First-principles data

gaseous ReO2Me, name: methyldioxorhenium by ωB97M-V//ωB97X-D3(BJ) -> Re 5d contribution to the orbital from which the electron is removed in vertical ionisation 64 %, Re 6s contribution to the orbital from which the electron is removed in vertical ionisation 23 %, O 2p contribution to the orbital from which the electron is removed in vertical ionisation 10 %, rms radius of the orbital vacated by ionization without geometry relaxation 1.4 Å
gaseous ReO2(NMe2), name: (dimethylamido)dioxorhenium by ωB97M-V//ωB97X-D3(BJ) -> Re 5d contribution to the orbital from which the electron is removed in vertical ionisation 64 %, Re 6s contribution to the orbital from which the electron is removed in vertical ionisation 28 %, O 2p contribution to the orbital from which the electron is removed in vertical ionisation 7 %, rms radius of the orbital vacated by ionization without geometry relaxation 1.4 Å
gaseous ReO2(NH2), name: amidodioxorhenium by ωB97M-V//ωB97X-D3(BJ) -> Re 5d contribution to the orbital from which the electron is removed in vertical ionisation 64 %, Re 6s contribution to the orbital from which the electron is removed in vertical ionisation 28 %, O 2p contribution to the orbital from which the electron is removed in vertical ionisation 7 %, rms radius of the orbital vacated by ionization without geometry relaxation 1.4 Å
gaseous ReF2, name: rhenium difluoride by ωB97M-V//ωB97X-D3(BJ) -> Re 5d contribution to the orbital from which the electron is removed in vertical ionisation 69 %, F 2p contribution to the orbital from which the electron is removed in vertical ionisation 29 %, rms radius of the orbital vacated by ionization without geometry relaxation 1.4 Å
gaseous ReF5, name: rhenium pentafluoride by ωB97M-V//ωB97X-D3(BJ) -> Re 5d contribution to the orbital from which the electron is removed in vertical ionisation 61 %, F 2p contribution to the orbital from which the electron is removed in vertical ionisation 35 %, rms radius of the orbital vacated by ionization without geometry relaxation 1.4 Å